Computed values

Task: estimate the PBE result for the (111) face of L12 TaIr3 (9.1 Å thick film).
Answer: density of states within about 0.2 eV of the Fermi level 0.824 states/eV per atom

Task: estimate the PBE result for the (100) surface of CuBiOTe (space group P4/nmm) (4.1 Å film).
Answer: density of states within about 0.2 eV of the Fermi level 0.139 states/eV per atom

Task: estimate the r²SCAN result for the (100) face of titanium nickel germanide TiNiGe2 (space group Pmn2_1) (7.7 Å thick film).
Answer: density of states within about 0.2 eV of the Fermi level 0.585 states/eV per atom

Q: What does BLYP give for a (001) film of FeCoNi (about 12 Å thick (on the ordered crystal's own axes), with Mo for the outermost Fe)?
A: The density of states within about 0.2 eV of the Fermi level is 1.191 states/eV per atom, the spin polarisation near the Fermi level is -32.44 % and the largest spin moment on one atom is 2.771 μB.

Q: What does r²SCAN give for the potassium nickel selenide KNi2Se2 (space group I4/mmm)?
A: The density of states within about 0.2 eV of the Fermi level is 1.113 states/eV per atom.

Q: What does PBE give for the (100) surface of NbWSi4 (space group C2/m) (4.0 Å film)?
A: The density of states within about 0.2 eV of the Fermi level is 0.854 states/eV per atom.

Q: What does PBE give for the (001) face of δ′-dititanium nitride (space group I4_1/amd) (4.4 Å thick film)?
A: The density of states within about 0.2 eV of the Fermi level is 0.599 states/eV per atom.

Q: What does revPBE give for the (100) face of IrCoGeSi (space group P2_1) (9.3 Å thick film)?
A: The density of states within about 0.2 eV of the Fermi level is 0.827 states/eV per atom.

Task: estimate the LDA result for the (11-20) face of Tl2VCS (space group P-6m2) (6.8 Å thick film) (remark: doubtful).
Answer: density of states within about 0.2 eV of the Fermi level 0.658 states/eV per atom, spin polarisation near the Fermi level 7.99 % and largest spin moment on one atom 0.688 μB

Task: estimate the LDA result for the (11-20) face of Ti4CN3 (space group R-3m) (7.5 Å thick film).
Answer: density of states within about 0.2 eV of the Fermi level 0.401 states/eV per atom

Task: estimate the PBEsol result for the silver antimonide Ag3Sb (space group Pmmn).
Answer: density of states within about 0.2 eV of the Fermi level 0.255 states/eV per atom

Q: What does PBE+D3(BJ) give for LiZn intermetallic (space group Fd-3m)?
A: The density of states within about 0.2 eV of the Fermi level is 0.292 states/eV per atom and the mean Fermi velocity is 10.39 10⁵ m/s.